DFT results

r2SCAN run on I₆IrLiRb₂ [P-3m1] finished: heat of formation = -1.17 eV per atom